When the gas-phase dissociative ionization e⁻ + MoO2Cl2(SMe2) → MoOCl2(SMe2)⁺ + O + 2 e⁻ is calculated with PBE0-D3(BJ)//ωB97X-D3(BJ) (remark: not checked against measurements), the thermodynamic energy threshold E_thr at 0 K is 12.47 eV.
When the gas-phase reaction CH3NH2 → CH2NH2 + H is calculated with a collision-limit estimate on PBE0-D3(BJ) with Lindemann falloff (remark: not checked against measurements), the lg(k_upper / s⁻¹) at 300 °C, 100 Pa of N2 is -18.0.
When SiHCl adsorbed on Si/Ti-terminated Ti5Si3(0001) is calculated with rev-vdW-DF2 (remark: this method missed its lab check; the program warned about an electronic state), the formation energy w.r.t. SiH4(g) + HCl(g) + H2(g) is -2.65 eV.
When a slab model of the tetragonal ZrO2 (001) surface (P42/nmc, free-standing, 6 cation layers) (indexed in a 3.6 × 3.6 × 5.2 Å basis, double-sided H2O adsorption, 1 per side per 26 Å² cell) is calculated with LDA on r²SCAN+rVV10 geometries (remark: the same calculation in r2SCAN+rVV10 missed its lab check; the film left that phase as it relaxed, and what it became depends on the search), the integral adsorption energy per H2O, starting from the uncovered film (negative for exothermic uptake) is -2.315 eV.
We ran RPBE on r²SCAN+rVV10 geometries on one Cr atom on free-standing pristine hexagonal bilayer SiO2 (remark: not checked against measurements) and found that its E_b for penetration through the sheet, from the landing site is 1.02 eV.
When an O atom (neighbours Zn at 2.06 Å (which has 4 O), In at 2.09 Å (6 O), In at 2.22 Å (5 O), In at 2.29 Å (7 O); 3.32 Å from the defect) at an O vacancy (charge +1; the missing O was bonded to 1 In and 2 Zn; nearest metals In at 2.0 Å, Zn at 2.1 Å, Zn at 2.2 Å, In at 3.3 Å and Ga at 3.5 Å) in a-In–Ga–Zn–O with cation ratio In:Ga:Zn = 3:1:2 is calculated with HSE06 on r²SCAN geometries (remark: a learned potential made the glass; this form is never the stable one in HSE06), the integrated s spin density within the atom's PAW sphere is 0.004 electrons and the spin-up minus spin-down p occupancy of the atom's PAW sphere is 0.039 electrons.
When an O atom (bonded to 2 In and 1 Ga; to 2 In, 1 Ga and 1 Zn without the defect; 3.73 Å from the defect) at interstitial H (charge +1; as a hydroxyl; nearest metals In at 2.8 Å, Zn at 2.9 Å, In at 3.0 Å, Zn at 3.0 Å and In at 3.1 Å) in amorphous InGaZnO4 of low density (5.24 g/cm³) is calculated with LAK on r²SCAN geometries (remark: such values missed their lab check; a learned potential made the glass; includes a lasting rearrangement of the glass), the C_Q(¹⁷O) is 4.84 MHz.
When the reaction NH3* + I* → NH2* + HI* on Si-terminated tetragonal MoSi2(112) is calculated with optB88-vdW//rev-vdW-DF2 (remark: the same calculation in rev-vdW-DF2 missed its lab check; a lower minimum lies just before the saddle), the ΔE‡ from the separately adsorbed reactants is 1.18 eV.
We ran ωB97M-V//ωB97X-D3(BJ) on gaseous ZrCl2(NH2)2 (name: diamidodichlorozirconium) (remark: not checked against measurements) and found that its IE_v is 9.93 eV, its adiabatic ionisation energy is 9.18 eV, its adiabatic electron affinity is 0.52 eV and its anion VDE is 1.10 eV.
When In-site Sb in indium mononitride (InN) (charge state +2, free-carrier scattering neglected, defect concentration 1 × 10²⁰ cm⁻³, directionally averaged) is calculated with PBEsol (partly with r²SCAN force constants) + T-matrix and Boltzmann transport (remark: the same calculation in r2SCAN missed its lab check on dopants that give free carriers; the defect's scattering is probably a little low; the host's gap nearly or wholly closes in this functional), the 300 K lattice thermal conductivity with phonon MFPs boundary-limited to 20 nm is 10.5 W m⁻¹ K⁻¹, the 300 K lattice thermal conductivity with phonon MFPs boundary-limited to 100 nm is 25.7 W m⁻¹ K⁻¹ and the 300 K lattice thermal conductivity with phonon MFPs boundary-limited to 1000 nm is 51.0 W m⁻¹ K⁻¹.
We ran DD-RSH-CAM on Al-site Ir in aluminium arsenide (AlAs) and found that its spectral width of the emission at room temperature (e⁻ capture, initial q = +1) is 0.30 eV.
When single Mn adatom on free-standing pristine graphene is calculated with r²SCAN+rVV10 (remark: this method missed its lab check; may not be converged), the E_ads at the most favorable site, referenced to the isolated atom, positive for binding is 0.41 eV, the transition-state energy for penetration relative to the free atom is 7.86 eV, the formation energy at the most stable site, referenced to bulk Mn is 3.04 eV and the transition-state energy for passing through the sheet, relative to bulk Mn is 11.32 eV.
When the etch step *NbBr3 + *Br → NbBr4(g) (the Nb is an adatom, and takes Br from the terrace) on (110) surface of niobium carrying 0.8 Br per nm² on the terrace (surface unit cell of 1.23 nm²) is calculated with r²SCAN+rVV10 (remark: the saddle may be that of another motion), the ΔE_ZPE for the activation barrier is 0.00 eV.
We ran HISS on the H interstitial adjacent to the H interstitial in low quartz (silicon(IV) oxide) (total magnetic moment 1 μB for q = -1 and 0 μB for q = -2) (remark: one charge is never the lowest (negative U); the pair isn't bound at some charges; one vibration describes it poorly; such barriers missed their lab check, and real ones can be far lower) and found that its classical e⁻ capture barrier (CCD curve crossing, q_initial = -1) is 0.02 eV, its E_b (Marcus), electron capture, q = -1 is 0.01 eV and its non-radiative hole-capture barrier by Marcus theory, starting from charge state -2 is 1.32 eV.
When the gas-phase dissociation As(CF3)⁺ (rearranged) → As + CF3⁺ is calculated with ωB97M-V//ωB97X-D3(BJ) (remark: not checked against measurements), the energy of dissociation at 0 K is 2.77 eV.
We ran LDA on a bilayer of MoSSe (S-Mo-Se from the bottom) in AbA CaC stacking (sites lettered from the bottom, anions in capitals) (remark: not checked against measurements) and found that its valence band edge E_v relative to the vacuum above the top surface is -4.701 eV and its conduction-band minimum (CBM) measured from the upper-surface vacuum level is -3.845 eV.